Simulation summary

* trigonal W₂NbCN₂ (space group P3m1, No. 156): LAK density of states within about 0.4 eV of the Fermi energy 0.498 states/eV per atom
* orthorhombic NiCo₂NbSi₂ (space group Pmn2₁, No. 31), using the VCo₂NiSi₂ cell parameters: PBE density of states within about 0.4 eV of the Fermi energy 0.699 states/eV per atom
* CoPt5GeSi5 (space group Pm): AM05 density of states within about 0.4 eV of the Fermi energy 0.175 states/eV per atom
* monoclinic W₃Ta₂ZrC₆ (space group Cm, No. 8), uniaxial strain ε = +1.6% along [010]: PBE density of states within about 0.4 eV of the Fermi energy 0.376 states/eV per atom, ΔE vs. the undeformed cell 3.475 meV atom⁻¹, axial stress under uniaxial loading (tensile positive) 6.539 GPa
* ZrPt6Si6 (space group P6/mmm), at 10 GPa: PBE density of states within about 0.4 eV of the Fermi energy 0.449 states/eV per atom
* rhombohedral Ti₃Na₂Cl₈ (space group R3̄m, No. 166): PBE density of states within about 0.4 eV of the Fermi energy 0.570 states/eV per atom, spin polarization ratio near the Fermi energy 94.46 %, largest on-site spin moment 1.472 Bohr magnetons
* cubic AlMn (space group Pm3̄m, No. 221): r2SCAN (remark: not the ground state; doubtful) density of states within about 0.4 eV of the Fermi energy 1.078 states/eV per atom
* tetragonal Nb₂ZnSe₆ (space group P4₂/mnm, No. 136), under an applied pressure of 8 GPa: SCAN density of states within about 0.4 eV of the Fermi energy 0.412 states/eV per atom
* trigonal PbSi₂C₂Sn (space group P3m1, No. 156): rev-vdW-DF2 (remark: doubtful) density of states within about 0.4 eV of the Fermi energy 0.241 states/eV per atom
* tetragonal TaVO₄ (space group I4₁md, No. 109), +2% biaxial strain parallel to (001): PBEsol density of states within about 0.4 eV of the Fermi energy 0.354 states/eV per atom, spin polarization ratio near the Fermi energy 90.36 %, largest on-site spin moment 1.726 Bohr magnetons, ΔE vs. the undeformed cell 10.29 meV atom⁻¹, avg. in-plane stress (+ = tension) 7.779 GPa
* monoclinic Sn₂WZrSe₄S₄ (space group C2/m, No. 12), +0.75% biaxial strain parallel to (100): r2SCAN (remark: doubtful: the average over energy may be far from the value at the Fermi level itself, and can even change the other way) density of states within about 0.4 eV of the Fermi energy 0.388 states/eV per atom
* monoclinic Zn₅Ge₃O₈ (space group Cm, No. 8), using the Sn₅Ge₃O₈ cell parameters: vdW-DF-C09 density of states within about 0.4 eV of the Fermi energy 0.167 states/eV per atom